Computed values

According to r2SCAN, orthorhombic In4Pd2Dy5 (space group Pbam) has a Dy–Pd nearest-neighbor distance of 2.83 Å, a Pd–In nearest-neighbor distance of 2.93 Å and a Dy–In nearest-neighbor distance of 3.20 Å.
According to r²SCAN+rVV10, monoclinic Bi2In3Ca (space group C2/c) has an In–Bi nearest-neighbor distance of 3.08 Å, a nearest-neighbour In–In distance of 3.27 Å and a Ca–In nearest-neighbor distance of 3.32 Å.
At the r²SCAN+U level, tetragonal AlFeCoO4 (space group P41) shows an Al–O nearest-neighbor distance of 1.79 Å, a Fe–O nearest-neighbor distance of 2.00 Å and a Co–O nearest-neighbor distance of 2.07 Å.
According to r2SCAN, tetragonal InPd2U2 (space group P4/mbm) has a nearest-neighbour Pd–Pd distance of 2.83 Å, a U–Pd nearest-neighbor distance of 2.88 Å and a Pd–In nearest-neighbor distance of 3.01 Å.
According to r2SCAN, monoclinic Au5Pt3 (space group P2/m) has a nearest-neighbour Au–Au distance of 2.80 Å and a Pt–Au nearest-neighbor distance of 2.80 Å.
At the r²SCAN+U level, monoclinic CoLa2NaO6 (space group P21/c) shows a Co–O nearest-neighbor distance of 1.84 Å, a Na–O nearest-neighbor distance of 2.20 Å and a La–O nearest-neighbor distance of 2.43 Å.
According to r2SCAN, LaY2Mg3 (space group P4/mmm) has an Y–Mg nearest-neighbor distance of 3.29 Å and a La–Mg nearest-neighbor distance of 3.46 Å.
At the r²SCAN+U level, CuMn3O8 (space group R-3m) shows a Mn–O nearest-neighbor distance of 1.90 Å and a Cu–O nearest-neighbor distance of 1.95 Å.
At the r2SCAN level, monoclinic CrTlO4F (space group C2/m) shows a Cr–O nearest-neighbor distance of 1.62 Å and a Tl–F nearest-neighbor distance of 2.19 Å.
At the r2SCAN level, LaYRhIr (space group F-43m) shows a La–Rh nearest-neighbor distance of 3.03 Å, an Y–Ir nearest-neighbor distance of 3.03 Å and an Y–Rh nearest-neighbor distance of 3.03 Å.
According to r2SCAN, D03 WTa3 has a nearest-neighbour Ta–Ta distance of 2.83 Å and a Ta–W nearest-neighbor distance of 2.83 Å.
According to r2SCAN, monoclinic Pd4Zr2HfAs4 (space group Pm) has a Pd–As nearest-neighbor distance of 2.48 Å, a Zr–As nearest-neighbor distance of 2.65 Å and a Hf–As nearest-neighbor distance of 2.77 Å.
According to r²SCAN+rVV10, triclinic C16H10N2O3 (space group P-1) has a C–H nearest-neighbor distance of 1.08 Å, a C–O nearest-neighbor distance of 1.21 Å, a C–N nearest-neighbor distance of 1.29 Å, a nearest-neighbour N–N distance of 1.36 Å and a nearest-neighbour C–C distance of 1.38 Å.
According to r²SCAN+rVV10, orthorhombic Cu2GeTe2Se (space group Cmc21) has a Cu–Se nearest-neighbor distance of 2.38 Å, a Ge–Se nearest-neighbor distance of 2.47 Å and a Cu–Te nearest-neighbor distance of 2.54 Å.
According to r²SCAN+U, orthoferrite FeEuO3 (space group Pnma) has a Fe–O nearest-neighbor distance of 2.00 Å and a Eu–O nearest-neighbor distance of 2.30 Å.
According to r2SCAN, orthorhombic MnGd3B7 (space group Cmcm) has a nearest-neighbour B–B distance of 1.72 Å, a Mn–B nearest-neighbor distance of 2.26 Å and a Gd–B nearest-neighbor distance of 2.64 Å.
According to r2SCAN, tetragonal Ga2Pt9Hf (space group P4/mmm) has a Pt–Ga nearest-neighbor distance of 2.73 Å, a nearest-neighbour Pt–Pt distance of 2.77 Å and a Hf–Pt nearest-neighbor distance of 2.79 Å.
According to r2SCAN, K2TlRhF6 (space group Fm-3m) has a Rh–F nearest-neighbor distance of 1.98 Å, a Tl–F nearest-neighbor distance of 2.53 Å and a K–F nearest-neighbor distance of 3.21 Å.
At the r2SCAN level, cubic Sr2YTaO6 (strontium yttrium tantalate) (space group Fm-3m) shows a Ta–O nearest-neighbor distance of 1.98 Å, an Y–O nearest-neighbor distance of 2.20 Å and a Sr–O nearest-neighbor distance of 2.95 Å.
According to r2SCAN, monoclinic Ag2TlF6 (space group P21/c) has a Tl–F nearest-neighbor distance of 2.16 Å and an Ag–F nearest-neighbor distance of 2.19 Å.
According to r²SCAN+rVV10, monoclinic Pb3CsCl7 (space group C2/m) has a Pb–Cl nearest-neighbor distance of 2.85 Å and a Cs–Cl nearest-neighbor distance of 3.33 Å.
At the r²SCAN+rVV10 level, triclinic C11H10N2O5S (space group P-1) shows a C–H nearest-neighbor distance of 1.08 Å, a C–O nearest-neighbor distance of 1.21 Å, a C–N nearest-neighbor distance of 1.27 Å, a nearest-neighbour C–C distance of 1.38 Å and an O–S nearest-neighbor distance of 1.42 Å.
At the r2SCAN level, rhombohedral Co15Cr2Sc2 (space group R-3m) shows a nearest-neighbour Cr–Cr distance of 2.20 Å, a nearest-neighbour Co–Co distance of 2.36 Å and a Sc–Co nearest-neighbor distance of 2.86 Å.
According to r2SCAN, tetragonal LaCaSr (space group P4/nmm) has a nearest-neighbour La–La distance of 3.72 Å, a Ca–La nearest-neighbor distance of 3.92 Å and a nearest-neighbour Sr–Sr distance of 3.98 Å.